First-principles data

According to DFT-r2SCAN, MnMgSi (P4/nmm) has an electronic DOS in a window of about ±0.2 eV centered on the Fermi energy of 0.517 states/eV per atom, a spin polarisation near the Fermi level of -22.78 % and a highest spin magnetic moment among all atomic sites of 2.620 μ_B.

According to DFT-HSE06, Ge<sub>7</sub>Si<sub>2</sub>C (R3m) (6 GPa) has an electronic DOS in a window of about ±0.2 eV centered on the Fermi energy of 0.045 states/eV per atom.

According to DFT-PBEsol, Fe5Co2Pt (R3m) (+1.5% biaxial strain in the (0001) plane) has an electronic DOS in a window of about ±0.2 eV centered on the Fermi energy of 0.922 states/eV per atom, a spin polarisation near the Fermi level of -63.26 %, a highest spin magnetic moment among all atomic sites of 2.758 μ_B, a strain energy of 7.075 meV atom⁻¹ and an average in-plane stress (σ<sub>xx</sub> + σ<sub>yy</sub>)/2 (tensile > 0) of 6.247 GPa.

At the DFT-HSE06 level, ZnPd<sub>4</sub>Hf (F-43m) shows an electronic DOS in a window of about ±0.2 eV centered on the Fermi energy of 0.421 states/eV per atom.

According to DFT-PBEsol, Ir<sub>8</sub>Ru (I4/mmm) has an electronic DOS in a window of about ±0.2 eV centered on the Fermi energy of 0.830 states/eV per atom.

According to DFT (LDA), Pt<sub>5</sub>Nb<sub>3</sub> (P4/mmm) has an electronic DOS in a window of about ±0.2 eV centered on the Fermi energy of 0.658 states/eV per atom.

According to DFT-PBEsol, NiPtHf<sub>2</sub>Si<sub>4</sub> (Pm) ((001) biaxial strain, ε = -0.75%) has an electronic DOS in a window of about ±0.2 eV centered on the Fermi energy of 0.275 states/eV per atom, a strain energy of 1.119 meV atom⁻¹ and an average in-plane stress (σ<sub>xx</sub> + σ<sub>yy</sub>)/2 (tensile > 0) of -1.717 GPa.

According to r2SCAN+rVV10, NiPdPtCo (P2/m) has an electronic DOS in a window of about ±0.2 eV centered on the Fermi energy of 0.790 states/eV per atom, a mean carrier speed at the Fermi energy of 3.749 10⁵ m/s, a spin polarisation near the Fermi level of -62.24 % and a highest spin magnetic moment among all atomic sites of 2.153 μ_B.